Computed values

Ra₂MgNpO₆ (Fm3̄m, no. 225)
functional: r²SCAN
volume: 15.2 Å³ per atom